DFT results

Q: What does HISS give for a (110) thin film of Au3Sn2Sb (about 13 Å thick (on the ordered crystal's own axes)) (remark: doubtful)?
A: The mean density of states in a window of roughly ±0.2 eV centred on EF is 0.354 states/eV per atom.

Task: estimate the DFT (PBEsol) result for ZrPtPd2 [Cmcm].
Answer: mean density of states in a window of roughly ±0.2 eV centred on EF 0.274 states/eV per atom, G_VRH 85.73 GPa, Young's modulus (Voigt–Reuss–Hill average) 226.7 GPa, Poisson's ratio νH in the Hill approximation 0.322, polycrystalline longitudinal sound velocity 4.985 km/s and isotropic aggregate VS 2.554 km/s

Q: What does DFT (r2SCAN) give for a (110)-oriented surface of ScTiO [P4/nmm] (6.6 Å film)?
A: The mean density of states in a window of roughly ±0.2 eV centred on EF is 0.798 states/eV per atom.

Q: What does r²SCAN+SOC give for a (110)-oriented surface of MoAl4 [I4/m] (9.3 Å film)?
A: The mean density of states in a window of roughly ±0.2 eV centred on EF is 0.552 states/eV per atom.